compound & space group & system & functional & remark & result & experiment \\
\hline
BiSc3Te2 & I4/mmm & (110) surface, slab thickness = 8.8 Å & HSE06 & - & theoretical energy gap 0.00 eV & - \\
Ga7Ni5Sc & C2 & neutral vacancy on the gallium sublattice (next to 7 Ga, 6 Ni and 1 Sc), supercell size: 26 atoms, reference: pure elements & r2SCAN & - & formation energy 1.10 eV & - \\
rhombohedral LaGaO3 & R-3c & Mo substituting for Ga, 1 in 8 & vdW-DF2 & doubtful: it includes the strain energy of another functional's geometry & substitution energy E_sub 0.15 eV & - \\
ScSe3Zr & P-6c2 & - & HSE06 & - & theoretical energy gap 0.00 eV & - \\
CaSnF6 & Fm-3m & Ga substituting for Sn, 1 in 4 & MACE-MPA-0 (machine-learned potential) & - & substitution energy E_sub 2.29 eV & - \\
LaFeSi2 & P21/m & neutral Fe-on-Si antisite (3-fold site), 32-atom cell & r2SCAN & doubtful & mean outward displacement of first-shell atoms from the defect site -0.051 angstrom; maximum atomic displacement in the host lattice 0.107 angstrom & - \\
Y2Au2Sn & P42/mnm & neutral Au interstitial, 40-atom cell & PBEsol & - & density of states within about 0.4 eV of the Fermi energy 0.457 states/eV per atom & - \\
paraelectric Al2BaO4 & - & - & HSE06 & - & theoretical largest eigenvalue gap in the neighborhood of the Fermi level 5.603 eV; theoretical occupied-unoccupied gap 5.603 eV & Al2BaO4 (P63): band gap 5.8 eV (approximate) \\
HfS2SnTe2 & P3m1 & neutral vacancy on the tin sublattice (next to 6 S), supercell size: 36 atoms, reference: pure elements & HSE06+D3(BJ) & doubtful: it includes the strain energy of another functional's geometry & formation energy 7.64 eV & - \\
Ni5Ru & Pmmn & (001) surface, slab thickness = 10.0 Å & PBEsol & - & density of states within about 0.2 eV of the Fermi energy 1.627 states/eV per atom; DOS spin polarization near EF -33.58 %; largest local magnetic moment (spin contribution) 1.547 μ_B & - \\
C2N2NbTi3 & Cmmm & neutral nitrogen-on-carbon antisite, supercell size: 32 atoms, reference: pure elements & r2SCAN & - & formation energy -1.45 eV & - \\
CaCu2Mg2 & I4/mmm & (100) surface, slab thickness = 6.2 Å & HSE06 & - & density of states within about 0.2 eV of the Fermi energy 0.403 states/eV per atom & - \\